{"formula": "europium dicarbide", "sg": "I4/mmm, tetragonal", "xc": "DFT (r2SCAN)", "density of states within about 0.2 eV of the Fermi level [states/eV per atom]": 1.536, "mean Fermi velocity [10⁵ m/s]": 0.809, "spin polarisation near the Fermi level [%]": 93.32, "largest spin moment on one atom [μB]": 6.568}
{"formula": "scandium tin arsenide (Sc2SnAs)", "sg": "R-3m, rhombohedral", "xc": "hybrid DFT (HSE06)", "volume [Å³ per atom]": 22.6}
{"formula": "ordered Ta0.25Nb0.75Mo", "sg": "Pmmm, orthorhombic", "xc": "hybrid DFT (HSE06)", "formation energy [eV per atom]": -0.16}
{"formula": "ReMo2S5Te", "sg": "Cm", "xc": "revTPSS", "remark": "doubtful: it includes the strain energy of another functional's geometry", "energy of mixing from Mo3S5Te and Re3S5Te in the Cm structure [meV/atom]": 9.673}